{"formula": "freestanding (-111)-oriented monoclinic Hf0.5Zr0.5O2 (P21/c) thin film with a thickness of 6 cation layers", "case": "Hf and Zr in alternate planes, bare, doped with 1 N for O and 1 F for O per 44 Å² cell, dopants in the outermost cation layer", "xc": "LDA on r²SCAN+rVV10 geometries", "remark": "the same calculation in r2SCAN+rVV10 missed its lab check", "seg. energy w.r.t. film centre (negative = favourable) [eV per N]": -0.652}